Computed values

Within hybrid DFT (HSE06), TaNb3N4O4 (C2, monoclinic) (remark: doubtful: it includes the strain energy of another functional's geometry) is found to have an excess enthalpy over a mechanical mixture of I41md TaNO and I41md NbNO of -0.018 meV atom⁻¹.